DFT results

r2SCAN meta-GGA run on ordered Ta2.5Nb0.5Sn [P-4m2, #115] finished: formation energy = -0.11 eV/atom
r2SCAN meta-GGA run on La5YS6 [C2/m, #12] finished: formation energy = -2.40 eV/atom
r2SCAN meta-GGA run on TiNi6Pd [P4/mmm, #123] finished: formation energy = -0.17 eV/atom
r2SCAN meta-GGA run on CaPd5Ge2 [Immm, #71] finished: formation energy = -0.62 eV/atom